formula & symmetry & method & remark & result \\
\hline
tetragonal Hf4C3N & P4/mmm & PBEsol & without LO-TO splitting & maximum zone-center phonon frequency (no LO-TO splitting) 617 1/cm \\
Cs2NaAsBrCl5 & I4mm & r2SCAN-L & - & calculated VBM–CBM gap 3.05 eV \\